Within DFT-r2SCAN, Cd2GeP4 (Pnma) is found to have a volume of 21.9 Å³/atom.
Within DFT-r2SCAN, FePd2 (Immm) is found to have a states at the Fermi level of 0.48 per eV per atom.
CeTiO4 (P2/c) was studied in DFT-r2SCAN, where its formation energy equals -3.49 eV/atom.
NaYbP2S6 (P-1) was studied in DFT-r2SCAN, where its shear modulus equals 14.4 GPa, its Young's modulus equals 36.6 GPa, its Poisson ratio equals 0.27, its density equals 3.31 g/cm³, its hydrostatic bulk modulus equals 25.8 GPa and its universal anisotropy index equals 0.54.
SrCa3IrO6 (C2) was studied in DFT-r2SCAN, where its bulk over shear modulus equals 2.38, its longitudinal sound speed equals 5.67 km/s, its transverse sound speed equals 2.94 km/s, its mean sound speed equals 3.29 km/s, its Debye temperature equals 414 K and its minimum lattice thermal conductivity equals 1.1 W/(m K).
Within DFT-r2SCAN, Sc6SbAs3S2 (C2/m) is found to have a mean interband ε2 from 800 to 2500 nm of 5.1.
Within DFT-r2SCAN, Ni14PtCu (Amm2) is found to have a magnetisation of 0.68 T and a spin polarisation at Fermi level of -73 %.
Ba2SnN2 (Cmce) was studied in DFT-r2SCAN, where its reflectance (450 nm) equals 29 %, its reflectance (550 nm) equals 27 %, its reflectance (633 nm) equals 26 % and its reflectance (650 nm) equals 25 %.